Calculated properties

Q: What does HSEsol give for a neutral Zn vacancy (site 4 of 5) in MgZn5O6 in Cm (24-atom cell)?
A: The calculated largest spacing between adjacent energy levels near the Fermi level is 1.670 eV, the calculated highest occupied to lowest unoccupied eigenvalue gap is 0.000 eV, the total magnetic moment per cell is 2 μB and the max. atomic spin moment m_s is 0.495 μB.